DFT results

| Crystal | Symmetry | measured | Functional | Result |
|---|---|---|---|---|
| ZnY4Se3 | I4/mmm, No. 139 | - | r2SCAN meta-GGA | density 5.63 g/cm³; energy above competing phases 13 meV/atom; cohesive energy 4.83 eV/atom; states at Fermi level 0.34 per eV per atom |
| Mn2Si | P63/mmc | Mn2Si (phase not stated): density = 6.2 g/cm³ (288 K) | r2SCAN meta-GGA | density 6.05 g/cm³; energy above competing phases 90 meV/atom; cohesive energy 3.97 eV/atom; states at Fermi level 0.34 per eV per atom |
| CdLi2GeSe4 | I-4, No. 82 | CdLi2GeSe4 (orthorhombic): density = 4.357 g/cm³ (X-ray density) | r2SCAN meta-GGA | density 4.28 g/cm³; energy above competing phases 5 meV/atom; cohesive energy 3.16 eV/atom |
| RhO2 | P42/mnm, No. 136 | density = 7.2 g/cm³ (tetragonal, 298 K) | r2SCAN meta-GGA | density 7.18 g/cm³; energy above competing phases -206 meV/atom; cohesive energy 4.66 eV/atom; states at Fermi level 0.44 per eV per atom |
| α-As2Te3 | C2/m | density = 6.25 g/cm³ (monoclinic) | r2SCAN+D4 | density 5.98 g/cm³; energy above competing phases -3 meV/atom |
| Hf2CSb | P63/mmc, No. 194 | - | r2SCAN meta-GGA | density 11.75 g/cm³; energy above competing phases 25 meV/atom; cohesive energy 6.55 eV/atom; states at Fermi level 0.43 per eV per atom |
| Rh5Mg3B2 | P4/mbm, No. 127 | - | r2SCAN meta-GGA | density 7.78 g/cm³; energy above competing phases -34 meV/atom; cohesive energy 5.07 eV/atom; states at Fermi level 0.29 per eV per atom |
| CeO | Fm-3m, No. 225 | density = 7.9 g/cm³ | r2SCAN meta-GGA | density 8.24 g/cm³; energy above competing phases -34 meV/atom; cohesive energy 6.49 eV/atom; states at Fermi level 0.67 per eV per atom |
| LaPt3P | I4mm | - | r2SCAN meta-GGA | density 13.69 g/cm³; energy above competing phases 33 meV/atom; cohesive energy 5.97 eV/atom; states at Fermi level 0.46 per eV per atom |
| RhTiMg | P4/nmm, No. 129 | - | r2SCAN meta-GGA | density 5.97 g/cm³; energy above competing phases -6 meV/atom; cohesive energy 4.55 eV/atom; states at Fermi level 0.50 per eV per atom |
| CoBa2O4 | P21/c, No. 14 | - | r2SCAN+U | density 5.56 g/cm³; energy above competing phases -19 meV/atom |
| ordered Hf0.25Zr0.75 | P6/mmm, No. 191 | - | r2SCAN meta-GGA | density 8.25 g/cm³; energy above competing phases 1 meV/atom; states at Fermi level 0.71 per eV per atom |
| Hf2NiAl3 | R-3m | - | r2SCAN meta-GGA | density 8.53 g/cm³; energy above competing phases 11 meV/atom; cohesive energy 5.28 eV/atom; states at Fermi level 0.32 per eV per atom |
| InSe3 | P1, No. 1 | - | r2SCAN+rVV10 | density 5.05 g/cm³; energy above competing phases 63 meV/atom; cohesive energy 3.05 eV/atom |
| TaWO5 | P-1 | - | r2SCAN meta-GGA | density 8.90 g/cm³; energy above competing phases 54 meV/atom; cohesive energy 6.89 eV/atom |
| Fe4K2O7 | P-31m, No. 162 | - | r2SCAN+U | density 4.26 g/cm³; energy above competing phases -5 meV/atom |